{"compound": "AgNi", "space_group": "Pmma, #51", "system": "FM spin arrangement", "method": "TM", "remark": "doubtful: it includes the strain energy of another functional's geometry", "ΔH_f [eV/atom]": 0.30}